Simulation summary

When trigonal ZrSe$_2$ (0001) grown on chalcopyrite-type CuPN$_2$ (110) is calculated with r²SCAN+rVV10, the work of interfacial separation is 0.510 J/m2, the minimum interfacial distance is 2.45 Å and the interface dipole potential step ΔV is 0.0552 eV.

When hexagonal WSe$_2$ (0001) grown on monoclinic PbTi$_3$O$_7$ (001) is calculated with r²SCAN+rVV10, the work of interfacial separation is 0.315 J/m2, the minimum interfacial distance is 2.94 Å and the interface dipole potential step ΔV is -0.122 eV.

When hexagonal MoS$_2$ (0001) grown on monoclinic Ta$_2$O$_5$ (100) is calculated with r²SCAN+rVV10, the work of interfacial separation is 0.392 J/m2, the minimum interfacial distance is 2.98 Å and the interface dipole potential step ΔV is -0.129 eV.

When monoclinic Ni$_3$Sn$_4$ (001) grown on cubic TiC (100) is calculated with r²SCAN+rVV10, the work of interfacial separation is 1.77 J/m2, the minimum interfacial distance is 1.97 Å and the work function of Ni$_3$Sn$_4$ minus that of TiC is -0.201 eV.

When C2/c ZnSiO3(110) on I41/a HfGeO4(001) is calculated with r²SCAN+rVV10, the work of interfacial separation is 1.04 J/m2, the minimum interfacial distance is 1.93 Å and the interface dipole potential step ΔV is 0.114 eV.

When Fe(110) on KCl(110) (rock salt structure) is calculated with r²SCAN+rVV10 (remark: this method failed a lab check: a work of adhesion's change between two substrates), the work of separation (WoS) is 0.600 J/m2, the work of adhesion (capped at twice the metal surface energy) is 0.603 J/m2 and the equilibrium wetting angle θ$_{eq}$ is 142 deg.

We ran r²SCAN+rVV10 on P21/c XeF4(10-2) on Pnma CaZrO3(001) and found that its work of interfacial separation is 1.42 J/m2, its minimum interfacial distance is 1.91 Å and its interface dipole potential step ΔV is 0.968 eV.

We ran r²SCAN+rVV10 on P21/m ZrSe3(001) on Fd-3m Ge(100) and found that its work of interfacial separation is 0.633 J/m2, its minimum interfacial distance is 2.43 Å and its interface dipole potential step ΔV is 0.575 eV.